Simulation summary

Ni6AuAg3In2 in P3m1 | PET-OMat-S (machine-learned potential) | mean atomic volume: 16.3 A^3/atom
PdPtGe2 in Pmn21 | DFT-PBEsol | mean atomic volume: 16.0 A^3/atom
La3Pt3InGaSn in Pm | DFT-HSE06 | mean atomic volume: 23.1 A^3/atom
ordered Cd0.25Hg0.75Te in R3m | DFT-PBEsol | mean atomic volume: 34.4 A^3/atom
TiPSe4 in P2/m | rev-vdW-DF2 | mean atomic volume: 22.0 A^3/atom
AuPd3W in Cm | DFT-PBEsol | mean atomic volume: 15.0 A^3/atom
PbSnNi4Yb2 in P4/mmm | DFT-PBEsol | mean atomic volume: 16.9 A^3/atom
MgLi2SiSTe3 in Cm | DFT (LDA) | mean atomic volume: 26.0 A^3/atom